[DFT-HSE06] interstitial-type H defect near the interface of a monoclinic HfO2(001) layer on non-crystalline SiO2, 0.6 Å into the monoclinic HfO2 from interface 2, bonded to 1 O at charge +2, bonded to 1 Hf + 1 Si at charge -1 (remark: one site in one model; a metastable level; a lower state of another sort isn't counted; the H stays a proton, with its electrons on the stack's own atoms; its depth differs with its charge; this method missed its lab check; includes rebonding): vertical level above the valence band of monoclinic HfO2, charge 0 to +1 = 1.26 eV, ionic relaxation energy in charge state +1 after a vertical transition from charge state 0 = 3.87 eV, total mass-weighted displacement, +1/0 = 9.8 amu^½ Å